We ran r²SCAN with independent particles and G0W0's gap on Te2Se [P63mc, hexagonal] and found that its theoretical maximum solar cell efficiency for a film 100 nm thick is 20.1 %.